| Compound | Case | Theory | Remark | Energy of the parent bulk crystal relative to the bulk monoclinic (P21/c) phase [meV per cation] |
|---|---|---|---|---|
| a free-standing (111) film of 5 cation layers cut from non-polar orthorhombic (Pbcn) ZrO2 | indexed on a 5.0 × 5.6 × 5.2 Å cell, with 2 × (O replaced by 2 F) on each face per 48 Å² cell | PBEsol on r²SCAN+rVV10 geometries | not checked against measurements | 159.5 |
| freestanding HfO2 membrane with (001) faces and 2 cation layers, derived from the tetragonal P42/nmc polymorph | indexed on a 3.6 × 3.6 × 5.2 Å cell, in-plane lattice relaxed, with areas as cut, bare, held to its symmetry | PBEsol on r²SCAN+rVV10 geometries | not checked against measurements | 134.8 |
| isolated slab with 5 metal-atom layers built from bulk ferroelectric Pca21 Hf0.5Zr0.5O2 in the (001) orientation | polar axis c, Hf and Zr in alternate planes, bare, faces named by its polarization as cut | LDA on r²SCAN+rVV10 geometries | not checked against measurements | 43.9 |